Computed values

formula	space group	system	method	remark	result
one W atom on a free-standing octahedral (1T) SnS₂ monolayer missing one S atom from its upper face	-	-	rev-vdW-DF2 on r2SCAN+rVV10 geometries	the same calculation in r2SCAN+rVV10 missed its lab check; may not be converged	adsorption energy at the most stable site, relative to the isolated atom (positive = bound) 8.80 eV; transition-state energy for penetration relative to the free atom -5.41 eV; energy at the most stable site relative to an adatom on the pristine sheet -2.40 eV; energy at the through-sheet saddle point with respect to an adatom on the defect-free sheet 0.99 eV
gas-phase dissociative ionization e⁻ + SiF3(NHMe) → SiF2(NHMe)⁺ + F + 2 e⁻	-	-	B2GP-PLYP-D3(BJ)//ωB97X-D3(BJ)	not checked against measurements	thermodynamic threshold (T = 0 K) 14.19 eV
Ti-doped SnO₂ (P42/mnm, 6.25% of Sn sites substituted, 1.7×10²¹ cm⁻³)	-	neutral dopants in a periodic supercell, undoped r2SCAN lattice parameters, without SOC	LAK on r2SCAN geometries	not checked against measurements	mean energy of the second-lowest Ti d level in the conduction band (above the valence band edge) 3.61 eV; bottom of the second-lowest Ti d level in the conduction band (above the valence band edge) 3.49 eV; top of the second-lowest Ti d level in the conduction band (above the valence band edge) 3.66 eV; filling of the second-lowest Ti d level in the conduction band 0.0 %; share on Ti of the second-lowest Ti d level in the conduction band 82 %
α-cristobalite SiO₂(101) surface with 4.9 single silanol groups per nm²	-	C atom (in C12H31MoN4; bonded to 3 H and N; one of 4 alike) of the adsorbed product of the step O-H* + Mo(NtBu)2(NMe2)2 → O-Mo(NtBu)(NHtBu)(NMe2)2*, surface coverage 0.61 nm⁻²	HSE06 ΔSCF on r2SCAN+rVV10 geometries	not checked against measurements; the product may have lower forms	core-level C 1s binding-energy shift (relative to C bonded to 3 H and N in gaseous Mo(NtBu)2(NMe2)2) -0.11 eV
diamond cubic silicon	-	S–C defect pair (S_Si–C_Si), charge 0, C3v symmetry, local vibrational mode: the only one, 2-fold degenerate	r2SCAN	-	fraction of the mode's kinetic energy localized on the defect's C atom 0.81; greater of the fractional contributions to the mode kinetic energy from the 2 Si neighbours 1.86 Å away from the C of the defect 0.07; mode KE fraction on one Si at 1.86 Å from defect C (lower of 2 values) 0.07; mode KE fraction on one Si (1.87 Å from defect C) 0.06
zinc blende SiGe	F4̄3m, no. 216	N incorporated on the Si sublattice (N_Si), ordered alloy phase, tetrahedral (Td) center, charge state +1	PBEsol at r2SCAN's lattice	-	mean bond length d_N–Ge from the defect N to its 4 nearest Ge atoms (64-atom host supercell, 1×1×1 k-mesh) 2.128 Å
Ga- and F-doped o-ZrO₂ (Pca2₁), Ga on 12.5% of cation sites and F on 6.25% of anion sites	-	zero pressure, one Zr₂₈Ga₄O₆₀F₄ SQS	r2SCAN+rVV10	not checked against measurements	unit-cell parameter a 5.297 Å; cell parameter b 5.031 Å; unit-cell dimension along the c axis 5.079 Å
loss of Br⁺ from gas-phase SiBr₃⁺ leaving neutral SiBr₂	-	-	ωB97M-V//ωB97X-D3(BJ)	not checked against measurements	dissociation energy (T = 0 K) 6.17 eV
bare Ru(0001)	-	band of the in-plane vibration of H bonded to three Ru (the lower in wavenumber of 2 such; one mode per cell) at the reacting site after the step NH3 → NH2* + H* (NH3 dissociates at a bond to H), 1.0 nm² cell	PBEsol	not checked against measurements; the product may have lower forms	infrared band strength per cell for out-of-plane polarisation 0.1 km/mol
SiH₂(CH₃)₂ + OH → SiH₂(CH₂)(CH₃) + H₂O TS (abstraction, gas phase)	-	doublet PES	ωB97X-D3(BJ)	-	imaginary frequency ν‡ (absolute value) 812 cm-1; total Hirshfeld charge of the reactant 1 fragment 0.07 e; net unpaired spin population on the atoms from the first reactant 0.36
gas-phase dissociative electron attachment e⁻ + Zr(NH2)(NMe2)2 → Zr(NMe2)2⁻ + NH2	-	-	ωB97M-V//ωB97X-D3(BJ)	not checked against measurements	thermodynamic threshold (T = 0 K) 4.08 eV
cleavage of the Si–N bond of the silicon nitride cluster model Si(NH₂)₃-N(SiH₃)₂ by HCl in aqueous solution	-	3 extra explicit H2O, [preassociated etchant] = 1 M, direct route, no adduct	LC-ωPBE-D3(BJ)/SMD//B3LYP-D4	this method missed its lab check; the change with temperature is unreliable; probably overstates the barrier, as another protonated group would leave first; ωB97M-V's Si-N barriers are far below those from measured etch rates	lg(k/s⁻¹) per bond from Eyring theory at 80 °C and c(preassociated etchant) = 1 mol/L -11.8
ZrO₂ glass	-	reaction Zr-O + H2 → Zr-H + H-O of one molecule with one Zr-O bond, at one 2.16 Å bond picked for a low product, with the attacked Zr bonded to 6 O, and the leaving O to 3 Zr at angles of 101° and 102° to the bond, in the product	r2SCAN+rVV10	a learned potential made the glass; other bonds change too; the attacked bond doesn't fully break	attacked-Zr Bader charge 2.62 e; net Bader charge on the departing O -1.36 e; AIM charge on the attacking hydrogen atom from the reactant molecule -0.56 e; q_Bader(transferred H) 0.65 e
(0001)-oriented wurtzite Al₀.₆₇Sc₀.₃₃N between short-circuited titanium-terminated TiN(111) electrodes	-	8 cation planes thick, ordered alloy with zigzag chains of the rarer cation, rock-salt TiN strained to fit the film, single domain, with 1/3 N added for each outermost cation at its top interface	r2SCAN+rVV10	not checked against measurements; the electrode is strained by up to 5.6%; an interface reacted	energy difference between the two polarisation directions (upward minus downward) -0.67 J m⁻²
short-circuited Ag(001)/PbZr₀.₅Ti₀.₅O₃(001)/Ag(001) capacitor with a tetragonal P4mm film	-	17 cation planes thick, ending in (Zr,Ti)O2, ordered alloy, fcc Ag strained to fit the film, abrupt single-domain model	r2SCAN+rVV10	not checked against measurements; sensitive to the k-mesh; a band edge is near the Fermi level in r2SCAN+rVV10, so carriers may spill into the film	displacement field D in the middle of the film 70.4 μC/cm²
a-In–Ga–Zn–O with cation ratio In:Ga:Zn = 1:3:6	-	O atom (neighbours Ga at 1.86 Å (which has 3 O), Zn at 1.95 Å (4 O), Zn at 1.99 Å (4 O), Zn at 2.20 Å (5 O); 2.77 Å from the defect) at an O vacancy (charge +1; the missing O was bonded to 1 Ga and 2 Zn; nearest metals Ga at 1.6 Å, Zn at 1.7 Å, Zn at 2.6 Å, Ga at 3.0 Å and Zn at 3.7 Å)	r2SCAN	a learned potential made the glass; this form is never the stable one in HSE06	s-projected atomic spin population (PAW sphere) 0.004 electrons; p contribution to the atom's net spin in its projector augmented-wave (PAW) sphere 0.068 electrons